DFT results

Compound  Symmetry  System  Theory  Result
Rb₂PdP₂(100) surface  Cmcm  film thickness 9.7 Å  r²SCAN  computed band gap 0.00 eV
ScAl₃Se₄Te₂  C2  -  rVV10  electron band mass 0.35 m_0